Calculated properties

We ran r2SCAN+U+rVV10 on TiSrRbBr6 (Cc) and found that its unsigned quadrupole coupling constant (QCC) of Sr is 18.9 MHz, its highest nuclear quadrupole resonance frequency of strontium is 3.13 MHz, its electric field gradient Vzz at Ti is 8.65 ×10²¹ V/m², its quadrupole asymmetry parameter for titanium is 0.10, its unsigned quadrupole coupling constant (QCC) of Ti is 51.7 MHz and its highest nuclear quadrupole resonance frequency of titanium is 11.1 MHz.
When C3H9Al3NO14P3 (Cc) is calculated with r2SCAN+rVV10 shifted to the HSE06 gap, the direct absorption edge (α = 1 μm⁻¹) is 6.64 eV, the calculated blueshift of the absorption onset from the bandgap is 0.02 eV, the direct absorption edge (α = 10 μm⁻¹) is 6.65 eV, the absorption coefficient at 589 nm from direct transitions is 0.00 per μm and the ideal solar conversion efficiency of a 0.5 micron thick PV cell without phonon-assisted absorption is 0.0 %.